Simulation summary

According to GGA-PBEsol, the band of the Si-O stretch of O bonded to Ru and Si (one mode per cell) at the reacting site after the step O-Ru(C5H5)(CO)2* + H2O → O-Ru(OH)(CO)2* + CpH (earlier: RuCpEt(CO)2 binds at O-H and loses Et as C2H6) on α-cristobalite SiO2(101) with 4.9 single silanols per nm² (1.6 nm² cell) (remark: the product may have lower forms) has a mean length of the stretching bonds of 1.612 Å.
At the r2SCAN+rVV10 level, the band of the Si-N stretch of NH2 bonded to Hf and Si (4 modes per cell) at the reacting site before the step N-H* + N-HfCl3* → (N)2HfCl2* + HCl (earlier: HfCl4 binds at N-H and loses Cl as HCl) on β-Si3N4(0001) with 6.0 NH2 and 6.0 NH per nm² (1.5 nm² cell) shows a mean length of the stretching bonds of 1.758 Å, a Cartesian force constant between the bond's two atoms (along the bond) of 16.5 eV/Å² and a share of the named motion in the band of 67 %.
At the rev-vdW-DF2 level, the band of the Ge-B stretch of BH2 bonded to Ge and Si (mixed with the bend of SiH bonded to B and two Si; skeletal bend at SiH bonded to B and two Si; the lower in wavenumber of 2 such; one mode per cell) at the reacting site after the step BH3(g) → BH2* + H* (at the two atoms of one dimer (bare Si and bare Ge)) on Si(001)-2×1 with all other surface sites capped by H (2.4 nm² cell) (remark: other bonds also changed, which the equation doesn't show; the product may have lower forms) shows a mean length of the stretching bonds of 2.004 Å.
According to GGA-PBEsol, the band of the Hf-O stretch of OH bonded to two Hf (mixed with the antisymmetric W-F stretch of F bonded to Hf and W; antisymmetric Hf-O stretch of O bonded to three Hf and W; the lower in wavenumber of 2 such; one mode per cell) at the reacting site after the step O-H* + WF6 → O-WF5* + HF on HfO₂(-111) (monoclinic, hydroxylated, terminal OH 2.3/nm², bridging OH 2.3/nm²) (1.3 nm² cell) (remark: other bonds also changed, which the equation doesn't show; the product may have lower forms) has a mean length of the stretching bonds of 2.139 Å.